LiZr2Mo (P4/mmm) by RPA@r²SCAN => formation energy 0.2 eV atom⁻¹
MgZn5S5Se (P3m1) by r2SCAN meta-GGA => atomic volume 21 A^3/atom
Sc2Ni6B (Fm-3m) by PET-OMat-S (machine-learned potential) => formation energy -0.5 eV atom⁻¹
NaIn2Cl3 (Immm) by DFT-LDA => electron effective mass 0.37 m₀
In5GaSb6 (C222) by r2SCAN meta-GGA => longest center-to-vertex distance in the Sb coordination polyhedron 2.845 Å
In3BAl2Sb6 (Pmm2) by HSE06 hybrid DFT => calculated E_gap 0.5 eV
Ni8N (Fm-3m), magnetic moments reversed on every other (111) plane by r2SCAN meta-GGA => net magnetic moment μ 0.0 Bohr magnetons per atom
MnGeSe3 (Cmcm) by LDA+U => calculated E_gap 0.0 eV
SrMoPO2 (P4/mmm), external pressure of 4 GPa by vdW-DF-cx => atomic volume 15 A^3/atom
Ti5WIr4 (P4/mmm) by GGA-PBEsol => ρ 13.38 g cm⁻³, average nearest-neighbor distance ⟨dNN⟩ 2.662 Å, length of lattice vector a 3.134 Å, length of lattice vector c 15.06 Å, mean bond length between the Ir site and its 8 nearest neighbours 2.680 Å
zircon-type ytterbium arsenate, +3% axial strain in the [001] direction by MS0 => electron effective mass 0.42 m₀
InBr2I (P6_3/mmc) by HSE06 hybrid DFT => formation energy -0.5 eV atom⁻¹